Computed values

r2SCANh gives orthorhombic lanthanum yttrium oxide a computed band gap Eg of 6.03 eV.